1. Rb2LiRhBr6 in P-3m1: WC formation energy from the elements -1.34 eV/atom
2. MgAg2Al2 in C2/m, +1.2% biaxial strain in the (001) plane: HSE06 hybrid DFT (remark: without LO-TO splitting) top zone-centre optical mode 311 cm-1
3. V3S5Se in P3m1: r2SCAN+D3(BJ) lowest zone-centre optic mode frequency (negative when imaginary) 28.37 cm-1
4. BaCd2AgZn in I4mm: DFT (PBEsol) formation energy from the elements -0.22 eV/atom
5. 3R-YCuO2, +2% biaxial strain in the (11-20) plane: r2SCAN+SOC total energy per atom referenced to zero strain 9.899 meV per atom, average in-plane stress (tensile positive) 5.096 GPa
6. KNa2TlBrCl3 in Pm, +3% biaxial strain in the (001) plane: HSE06 hybrid DFT volume 29.7 Å³ per atom
7. LaZn2Ge2 in C2/m: r2SCAN meta-GGA formation energy from the elements -0.51 eV/atom
8. Ga5P4Sb in I-4m2: PET-OMAD-S (machine-learned potential) (remark: without LO-TO splitting) top zone-centre optical mode 357 cm-1
9. TiRhCuGa in F-43m, -1.2% biaxial strain in the (111) plane: DFT (PBEsol) D(E) averaged from about 0.2 eV below to about 0.2 eV above E_F 0.799 states/eV per atom, average Fermi velocity 2.796 10⁵ m/s, total energy per atom referenced to zero strain 3.855 meV per atom, average in-plane stress (tensile positive) -3.746 GPa
10. B4PAsSb2 in Pmm2: HSEsol theoretical direct band gap 0.898 eV
11. Zn3Al2Te6 in R3: DFT (PBEsol) volume 29.4 Å³ per atom
12. NbNiCuIn in F-43m, on the lattice of HfNiCuIn: SCAN+rVV10 D(E) averaged from about 0.2 eV below to about 0.2 eV above E_F 0.507 states/eV per atom, average Fermi velocity 4.023 10⁵ m/s, maximum site-projected spin moment 0.000 μ_B